{"formula": "SiHF adsorbed on Mo(111)", "xc": "RPBE//rev-vdW-DF2", "remark": "the same calculation in rev-vdW-DF2 missed its lab check; some starts fell apart, so it may be short-lived", "formation energy referenced to gas-phase HF, SiH4 and H2 [eV]": -2.55}
{"formula": "amorphous indium gallium zinc oxide (In:Ga:Zn = 2:3:1 in atomic ratio) with interstitial chlorine", "case": "at a site where it rests at charge -1 as a chloride ion, with Cl bonded to Zn at 2.30 Å, Zn at 2.41 Å, Ga at 2.58 Å, Fermi level at the conduction band minimum, against ½Cl2", "xc": "HSE06 hybrid DFT", "remark": "a learned potential made the glass; not checked against measurements; one site in one model", "formation energy in charge state -1 [eV]": 0.27}
{"formula": "Mo(HF)NF2 adsorbate on the mixed molybdenum/nitrogen termination of beta-Mo2N(001)", "xc": "rev-vdW-DF2", "remark": "this method missed its lab check", "formation energy relative to Mo(s), HF(g), NH3(g) and H2(g) [eV]": -2.88}
{"formula": "single H trapped at an O vacancy in amorphous In–Zn–O with an In:Zn cation ratio of 1:5", "case": "mean over 7 sites with 4 Zn around the site, Fermi level at the conduction band minimum, against ½O2 and ½H2", "xc": "HSE06 hybrid DFT", "remark": "a learned potential made the glass; not checked against measurements", "formation energy in charge state +1 [eV]": 2.69}